Calculated properties

compound	case	theory	remark	result
gaseous HNCO	name: isocyanic acid	PBE0-D3(BJ)//ωB97X-D3(BJ)	this method's mean absolute error is over its lab check's limit; the ion is at best metastable	adiabatic electron affinity -0.46 eV
gaseous HCl	name: hydrogen chloride	r²SCAN-D4//ωB97X-D3(BJ)	not checked against measurements; the ion is at best metastable	adiabatic electron affinity (anion is a weakly bound complex of fragments) -0.40 eV; VDE (anion optimizes to a loose complex of fragments) 2.33 eV
gaseous SnCl(OiPr)	name: chloro(isopropoxo)tin	ωB97M-V//ωB97X-D3(BJ)	not checked against measurements	adiabatic electron affinity 1.12 eV
gaseous SbHPh	name: hydrido(phenyl)antimony	ωB97M-V//ωB97X-D3(BJ)	not checked against measurements	adiabatic electron affinity 1.42 eV
gaseous Me-amd	name: the neutral radical of the N,N'-dimethylacetamidinato ligand	PBE0-D3(BJ)//ωB97X-D3(BJ)	this method's mean absolute error is over its lab check's limit	adiabatic electron affinity 1.57 eV
gaseous Ni(C2H4)	name: (ethylene)nickel	r²SCAN-D4//ωB97X-D3(BJ)	not checked against measurements; more diffuse functions might bind the anion more	adiabatic electron affinity 0.42 eV; anion vertical electron detachment energy (VEDE) 0.40 eV
gaseous IrOCl3	name: trichlorooxoiridium	PBE0-D3(BJ)//ωB97X-D3(BJ)	not checked against measurements; a ground state's spin is unsure	adiabatic electron affinity 3.67 eV
gaseous YF	name: yttrium monofluoride	B2GP-PLYP-D3(BJ)//ωB97X-D3(BJ)	not checked against measurements; more diffuse functions might bind the anion more	adiabatic electron affinity 0.11 eV; anion vertical electron detachment energy (VEDE) 0.13 eV